Computed values

- Ga5La2Pt4 (Fmmm, No. 69): r2SCAN average Bader volume of La 21.7 Å³, average Bader volume of Pt 23.2 Å³, average Bader volume of Ga 15.4 Å³
- SrAgPuCl6 (P-31c): r2SCAN+U zz component of the Cl electric-field-gradient tensor in its principal axis system -5.46 ×10²¹ V/m², quadrupole asymmetry parameter for chlorine 0.90, Cl quadrupolar coupling magnitude 10.8 MHz, frequency of the uppermost Cl NQR line 6.07 MHz
- C15H12O2 (P2_1, No. 4): r2SCAN+rVV10 average QTAIM charge of C 0.11 e, average QTAIM charge of H 0.06 e, average QTAIM charge of O -1.20 e
- Ga2Pd2Pt3 (C2/m, No. 12): r2SCAN number of 4d electrons per palladium atom in filled states 9.3, band center ε_4d − EF of occupied Pd states -2.91 eV, number of 5d electrons per platinum atom in filled states 9.0, band center ε_5d − EF of occupied Pt states -3.23 eV, number of 4s electrons per gallium atom in filled states 1.1, band center ε_4s − EF of occupied Ga states -7.60 eV
- CsHO6P2 (P-1, No. 2): r2SCAN number of 2p electrons per oxygen atom in filled states 5.0, DOS-weighted average of E − E_VBM over occupied O 2p states -2.73 eV
- Cs4Re6S13 (C2/c, No. 15): r2SCAN+rVV10 E_above_hull 0.0 meV per atom, cohesion energy 4.89 eV/atom, mass density 6.00 g cm⁻³, formation energy with SOC -0.905 eV/atom
- Ca2PPd (P2_1/m, No. 11): r2SCAN average QTAIM charge of Ca 1.37 e, average QTAIM charge of Pd -1.23 e, average QTAIM charge of P -1.51 e
- CaSn2F11 (Ibam): r2SCAN shifted to the HSE06 gap photon energy hν at the 1 per micron onset of direct absorption 4.95 eV, calculated onset–gap separation (E_onset − E_gap) 0.47 eV, photon energy hν at the 10 per micron onset of direct absorption 6.77 eV, α_direct at λ = 589 nm 0.00 per μm, ideal PCE at 0.5 μm absorber thickness (direct transitions only) 0.0 %